TaF5 adsorbed on Al-terminated Al3Ta(110) precovered with 5.0 C2H5 per nm², 1.4 nm² cell; rev-vdW-DF2 (remark: a rough estimate, and no saddle; the path's top lies elsewhere); barrier to passage of the molecule through the surface layer, measured from the gas phase: 0.74 eV